According to LDA (VWN), Mg4ScAg3 [Im-3m, cubic] (remark: doubtful: it includes the strain energy of another functional's geometry) has a mixing enthalpy with respect to Pm-3m MgSc and Pm-3m MgAg of 120.4 meV per atom.